Calculations on ordered Zr0.5Ti0.5Si [Pmn21] (+1.6% biaxial strain in the (010) plane) with PBEsol yield a density of states N(E) averaged over approximately EF ± 0.2 eV of 0.308 states/eV per atom.
Calculations on ZrSi [Cmmm] with PBE yield a density of states N(E) averaged over approximately EF ± 0.2 eV of 0.475 states/eV per atom and a mean Fermi speed of 4.308 10⁵ m/s.
With LDA, we obtain for η2-AlCu [C2/m] (+2.4% biaxial strain in the (001) plane, other dimensions held) a density of states N(E) averaged over approximately EF ± 0.2 eV of 0.213 states/eV per atom, a ΔE vs. the undeformed cell of 14.95 meV per atom and a mean biaxial stress (tension positive) of 7.141 GPa.
With PBEsol, we obtain for MoZr3N4 [Cmmm] (+0.75% uniaxial strain along [010]) a density of states N(E) averaged over approximately EF ± 0.2 eV of 0.313 states/eV per atom, a ΔE vs. the undeformed cell of 1.097 meV per atom and a stress along the uniaxial loading direction (positive for tension) of 4.221 GPa.
Calculations on RuBiO3 [R3c] (+2% biaxial strain in the (0001) plane) with WC yield a density of states N(E) averaged over approximately EF ± 0.2 eV of 0.617 states/eV per atom.
With PBEsol, we obtain for ordered Mg0.5Cd0.25Zn0.25Se [P4/mmm] (-2.25% biaxial strain in the (110) plane, other dimensions held) (remark: doubtful) a density of states N(E) averaged over approximately EF ± 0.2 eV of 0.110 states/eV per atom.
With r2SCAN, we obtain for L12 Cu3Au a density of states N(E) averaged over approximately EF ± 0.2 eV of 0.250 states/eV per atom, a Hill-averaged shear modulus GH of 52.07 GPa, an E_VRH of 141.1 GPa, an elastic constant C11 of 201.9 GPa, an elastic constant C12 of 141.2 GPa and an elastic constant C44 of 74.76 GPa. As measured, it has a C11 of 190.7 GPa (fcc, single crystal, ordered), a C12 of 138.3 GPa (fcc, single crystal, ordered) and a C44 of 68 GPa (L1_2, single crystal, 298 K). As measured, Cu3Au (fcc, Fm-3m) has a Young's modulus of 114.74 GPa (polycrystal).
Calculations on ordered LiCa2Hg0.5Cd0.5 [R-3m] with PBE+D3 yield a density of states N(E) averaged over approximately EF ± 0.2 eV of 0.943 states/eV per atom.
Calculations on Ta [Im-3m] (at 2 GPa) with PBE yield a density of states N(E) averaged over approximately EF ± 0.2 eV of 1.334 states/eV per atom and a mean Fermi speed of 5.950 10⁵ m/s.
With PBEsol, we obtain for Au a density of states N(E) averaged over approximately EF ± 0.2 eV of 0.284 states/eV per atom and a mean Fermi speed of 13.40 10⁵ m/s.
With PBEsol, we obtain for WNb [Cmmm] (on the lattice of VW) a density of states N(E) averaged over approximately EF ± 0.2 eV of 0.471 states/eV per atom and a mean Fermi speed of 9.684 10⁵ m/s.
With PBE+D3(BJ), we obtain for PtTiS2Se2 [P3m1] (on the lattice of ZrPtS2Se2) (remark: doubtful) a density of states N(E) averaged over approximately EF ± 0.2 eV of 0.325 states/eV per atom.
With rSCAN, we obtain for CoB [Pnma] (remark: doubtful) a density of states N(E) averaged over approximately EF ± 0.2 eV of 0.182 states/eV per atom.
With PBEsol, we obtain for Zr5CN4 [C2/m] (+0.8% biaxial strain in the (100) plane) a density of states N(E) averaged over approximately EF ± 0.2 eV of 0.303 states/eV per atom, a ΔE vs. the undeformed cell of 2.362 meV per atom and a mean biaxial stress (tension positive) of 4.038 GPa.
With r2SCAN, we obtain for Sn2BaPAs [P4mm] a density of states N(E) averaged over approximately EF ± 0.2 eV of 0.490 states/eV per atom.
With LDA (VWN), we obtain for W2TaSi6 [C2/m] a density of states N(E) averaged over approximately EF ± 0.2 eV of 0.243 states/eV per atom.
Calculations on MoTiSe2Te2 [P3m1] with vdW-DF-cx yield a density of states N(E) averaged over approximately EF ± 0.2 eV of 0.365 states/eV per atom.
With RPBE, we obtain for ZnPdW6 [P4/mmm] a density of states N(E) averaged over approximately EF ± 0.2 eV of 0.592 states/eV per atom.
Calculations on CoFe4Mn3 [C2/m] (-1% uniaxial strain along [100]) with PBEsol yield a density of states N(E) averaged over approximately EF ± 0.2 eV of 0.983 states/eV per atom, an electron spin polarization in an energy window around EF of 46.94 %, a largest local magnetic moment (spin contribution) of 2.373 μ_B, a ΔE vs. the undeformed cell of 1.058 meV per atom and a stress along the uniaxial loading direction (positive for tension) of -3.069 GPa.
Calculations on Pd2BaCS [P4mm] with PBEsol yield a density of states N(E) averaged over approximately EF ± 0.2 eV of 0.334 states/eV per atom.
With PBE, we obtain for GdBa [Pm-3m] (+2% biaxial strain in the (001) plane, other dimensions held) (remark: doubtful) a density of states N(E) averaged over approximately EF ± 0.2 eV of 2.564 states/eV per atom and an electron spin polarization in an energy window around EF of -36.84 %.
With PBE, we obtain for Pt a density of states N(E) averaged over approximately EF ± 0.2 eV of 1.770 states/eV per atom, a mean Fermi speed of 4.305 10⁵ m/s, a ħω_p (directional average) of 8.941 eV and an orientationally averaged ρλ figure of merit of 3.447 10⁻¹⁶ Ω m². In the lab, it shows a plasma energy of 5.1 eV.
Calculations on TiHf2CN2 [Imm2] (+2.25% biaxial strain in the (001) plane, other dimensions held) with PBEsol yield a density of states N(E) averaged over approximately EF ± 0.2 eV of 0.328 states/eV per atom, a ΔE vs. the undeformed cell of 21.27 meV per atom and a mean biaxial stress (tension positive) of 13.62 GPa.
With PBE, we obtain for Li3In2 [P-3m1] (remark: doubtful) a density of states N(E) averaged over approximately EF ± 0.2 eV of 0.319 states/eV per atom.
Calculations on MoIrLi2O6 [R-3] with LDA yield a density of states N(E) averaged over approximately EF ± 0.2 eV of 0.573 states/eV per atom, an electron spin polarization in an energy window around EF of -35.38 % and a largest local magnetic moment (spin contribution) of 0.403 μ_B.
With PW91, we obtain for MoNbN2 [P-6m2] (+2% biaxial strain in the (0001) plane, other dimensions held) a density of states N(E) averaged over approximately EF ± 0.2 eV of 0.499 states/eV per atom, a mean Fermi speed of 3.585 10⁵ m/s, a ΔE vs. the undeformed cell of 19.82 meV per atom and a mean biaxial stress (tension positive) of 14.22 GPa.
Calculations on Ti7Nb2 [P-6m2] with PBEsol yield a density of states N(E) averaged over approximately EF ± 0.2 eV of 1.304 states/eV per atom.
With PBE, we obtain for W3GeSi5 [Imm2] (+2.25% shear strain between [100] and [001]) a density of states N(E) averaged over approximately EF ± 0.2 eV of 0.117 states/eV per atom, a ΔE vs. the undeformed cell of 4.225 meV per atom and a shearing stress of 4.282 GPa.
With PBEsol, we obtain for ordered Sn0.25Ge0.25Si0.5N [I-4] a density of states N(E) averaged over approximately EF ± 0.2 eV of 0.127 states/eV per atom.
With RPBE, we obtain for post-perovskite IrCaO3 (-0.5% biaxial strain in the (001) plane) a density of states N(E) averaged over approximately EF ± 0.2 eV of 0.598 states/eV per atom, an electron spin polarization in an energy window around EF of -8.33 % and a largest local magnetic moment (spin contribution) of 0.297 μ_B.
Calculations on ordered TiTa0.5Nb0.5Ru2 [P4/mmm] with r²SCAN+rVV10 (remark: doubtful) yield a density of states N(E) averaged over approximately EF ± 0.2 eV of 0.763 states/eV per atom.
Calculations on Al5W3 [Pmmm] (on the lattice of Ta3Al5) with PBEsol yield a density of states N(E) averaged over approximately EF ± 0.2 eV of 0.696 states/eV per atom.